La2PtSe (P4/mmm) by MACE-MPA-0 (machine-learned potential) => lowest optical phonon at the zone centre (negative if imaginary) 53.30 cm⁻¹
ZnAl2SeS3 (Cm, No. 8) by DFT (r2SCAN) => mean electronic relative permittivity 5.008, long-wavelength refractive index (mean over directions) 2.238
HgGeCl6 (R-3) by optB88-vdW => formation energy -0.8 eV/atom
1T-MoTe2 (P-3m1, No. 164) by rVV10 => lowest optical phonon at the zone centre (negative if imaginary) 106.8 cm⁻¹
NiO2F (C2221, No. 20) by hybrid DFT (HSE06) => calculated band gap 0.0 eV
Ra3BaO4 (Cmmm, No. 65), lattice parameters set to Ra3SrO4 values by DFT (r2SCAN) => lowest optical phonon at the zone centre (negative if imaginary) 41.33 cm⁻¹, mean electronic relative permittivity 3.957, long-wavelength refractive index (mean over directions) 1.989
In2C3N6 (C2/m, No. 12), +3% strain applied along the [100] axis by hybrid DFT (HSE06) => calculated band gap 2.2 eV
CaNiF6 (R-3, No. 148), +1.5% strain applied along the [1-100] axis by DD-r2SCANH => calculated band gap 6.7 eV
Hf3Ru2Ni (P4/mmm, No. 123) by DFT (LDA) => density of states within about 0.2 eV of the Fermi level 0.697 states/eV per atom
SnSiGe2 (P-4m2, No. 115) by DFT (r2SCAN) => density 4.894 g/cm³, mean distance to the nearest neighbour 2.486 Å, mean distance from Si to its 4 nearest neighbours 2.445 Å, mean distance from Sn to its 4 nearest neighbours 2.609 Å
Mg4RhNi (I422) by PBEsol+SOC => calculated band gap 0.0 eV
Mo2CSi (P63/mmc), on the lattice of Ti2CSi by PET-OMAD-S (machine-learned potential) => lowest optical phonon at the zone centre (negative if imaginary) 79.70 cm⁻¹
MnSi4 (Im-3m, No. 229), lattice parameters set to MnGe4 values by hybrid DFT (HSE06) => calculated band gap 0.0 eV
BaSr3Zn4In4 (Pm) by DFT (r2SCAN) => density 5.670 g/cm³, mean distance to the nearest neighbour 2.973 Å, lattice constant a 8.068 Å, lattice constant b 4.861 Å, lattice constant c 8.374 Å, β of the conventional cell 91.46 °
Sr2H4SeS3 (Cm, No. 8) by rVV10 => volume 22 Å³/atom
Ca4Pt (Pm-3m, No. 221) by DFT (PBEsol) => volume 35 Å³/atom
CuC2N3 (Cmcm, No. 63), ε_biax = -1% in the (010) plane by HISS => calculated smallest direct gap 4.716 eV
CoGa (R-3m, No. 166) by hybrid DFT (HSE06) => density of states within about 0.4 eV of the Fermi level 0.328 states/eV per atom
MoP (P-6m2, No. 187), +0.8% strain applied along the [1-100] axis by hybrid DFT (HSE06) => lowest optical phonon at the zone centre (negative if imaginary) 416.7 cm⁻¹
MoSeTe (R3m, No. 160), ε_biax = -3% in the (0001) plane by vdW-DF-cx => energy relative to the unstrained cell 24.73 meV/atom, mean in-plane stress, positive in tension -6.171 GPa
Gd3MoO6 (R-3, No. 148) by M06-SX (remark: doubtful: the run may have ended in a false, metastable or unconverged electronic or spin state) => magnetic moment 2.2 μB/atom
Cd5ZnSeS3Te2 (Cm, No. 8) by PET-OMAD-S (machine-learned potential) => volume 27 Å³/atom
BaInSiF (P4/nmm, No. 129) by DFT (r2SCAN) => volume 24 Å³/atom
BaScSn (P4/nmm, No. 129) by revTPSS => density of states within about 0.2 eV of the Fermi level 1.278 states/eV per atom
RuB2 (Pmmn, No. 59), ε_biax = -1% in the (100) plane by DFT (PBEsol) => density of states within about 0.2 eV of the Fermi level 0.227 states/eV per atom, energy relative to the unstrained cell 3.799 meV/atom, mean in-plane stress, positive in tension -6.814 GPa
V4CrFe (P4/mmm, No. 123), ε_biax = +2% in the (001) plane by DFT (r2SCAN) (remark: without LO-TO splitting) => highest zone-center phonon 339 cm-1
SrSe (R3m, No. 160) by evGW0@r2SCAN => calculated band gap 3.8 eV [experiment: SrSe (NaCl structure, Fm-3m): band gap 3.81 eV (2 K, indirect, X-Gamma)]
Cs2MgH4 (I4/mmm, No. 139), +1.6% strain applied along the [100] axis by DFT (r2SCAN) => lowest optical phonon at the zone centre (negative if imaginary) 60.80 cm⁻¹
Li2H4O2BrI (Pmm2) by r2SCAN+D3(BJ) => calculated band gap 4.5 eV
Ta3W6NbMo2 (Immm) by MS-PBEl => volume 16 Å³/atom
ScTiN (P-6m2, No. 187) by HSE12s => elastic constant C33 295.9 GPa, elastic constant C44 62.62 GPa, Poisson's ratio (Hill average) 0.224, longitudinal speed of sound in a polycrystal 7.974 km/s, transverse speed of sound in a polycrystal 4.758 km/s, elastic Debye temperature 655.0 K
Ag5Sn (P-62m, No. 189) by hybrid DFT (HSE06) => density of states within about 0.2 eV of the Fermi level 0.278 states/eV per atom